DFT results

According to DD-PBE0 on HSE06 geometries, Cl on O's site next to F on O's site in alpha-Al2O3 [R-3c] (charge -1, spin 1/2, about C1 symmetry) (remark: this charge is never the stable one) has a total aluminum spin population of 0.69 electrons, a total chlorine spin population of 0.02 electrons, a total fluorine spin population of 0.05 electrons and a total oxygen spin population of 0.24 electrons.